1. Hf3N4 [#12]: PET-OMAD-S (machine-learned potential) (remark: without LO-TO splitting) highest Γ-point phonon frequency 759 cm-1
2. BaMo2O4 [#141], at the lattice parameters of CaMo2O4: WC net spin moment 0.0 μB/atom
3. ordered HgS0.6Se0.2Te0.2 [#160]: MACE-MPA-0 (machine-learned potential) elastic stiffness c44 11.94 GPa, Hill-averaged Poisson ratio 0.350, polycrystalline longitudinal sound velocity 2.869 km s⁻¹, vt (polycrystal) 1.378 km s⁻¹, Debye temperature (elastic) 148.7 K
4. V6ZnSb [Pm-3]: PBEsol formation energy -0.1 eV per atom
5. ZrVNi2Ge4 [#99]: r²SCAN density ρ 7.641 g/cm³, mean nearest-neighbour distance 2.516 Å, a 3.691 Å, unit-cell edge length c 8.775 Å, ⟨dNN⟩ (V site, 12-fold coordination) 2.749 Å
6. LuTiNO2 [#24]: PBEsol+DMFT computed VBM–CBM gap 2.3 eV
7. ZrPd2 [#139]: r²SCAN (remark: without LO-TO splitting) highest Γ-point phonon frequency 179 cm-1
8. InAl2P3 [#119], at p = 2 GPa: DD-RSH-CAM computed VBM–CBM gap 2.3 eV
9. Heusler-type Mn3Si, -1.2% [001] uniaxial strain: PBEsol (remark: doubtful; without LO-TO splitting) highest Γ-point phonon frequency 369 cm-1
10. ordered Mg0.5Zn0.5GeO3 [#15]: r2SCAN+D3(BJ) ε∞ (isotropic average) 3.435, isotropically averaged refractive index n(λ → ∞) 1.853
11. NaAgAl2S4 [#82]: PBEsol (remark: without LO-TO splitting) highest Γ-point phonon frequency 439 cm-1
12. ordered Sc0.25In0.25Al0.5N [#12]: MACE-MPA-0 (machine-learned potential) softest optical mode frequency at q = 0 (negative if unstable) 141.3 cm-1
13. In2GaAl3Sb6 [P3m1]: PBEsol bulk elastic modulus 49 GPa
14. SnHgS2 [#5]: r²SCAN (remark: doubtful: it relaxed to a cell whose proportions differ from the given one's by over 8%) average electron effective mass 0.24 mₑ
15. CoPtNiSi3 [#160]: LDA (remark: doubtful: it includes the strain energy of another functional's geometry) formation energy -0.4 eV per atom
16. ordered Cd0.6Zn0.4S0.2Te0.8 [#8], under biaxial strain of -3.6% in the (010) plane: PBEsol+D3(BJ) computed VBM–CBM gap 0.7 eV